Computed values

Pd₆CuIn₂ (C2/m) was studied in PET-OMat-S (machine-learned potential), where its lowest optical phonon frequency at Γ (imaginary shown as negative) equals 54.86 cm^-1.

Within PBEsol, Hf₄N₃ (C2/m) is found to have a Debye temperature from elastic constants of 426.6 K.